DFT results

Compound & Symmetry & Functional & Remark & Result \\
\hline
Rb2PtH6 & Fm-3m & r2SCAN & - & mean onsite force constant of the rubidium atoms 30 N/m; mean onsite force constant of the platinum atoms 551 N/m; mean onsite force constant of the hydrogen atoms 97 N/m \\
BaMnP$_{2}$S$_{8}$ & P-3 & r2SCAN & without LO-TO splitting & maximum zone-center phonon frequency (no LO-TO splitting) 591 cm-1 \\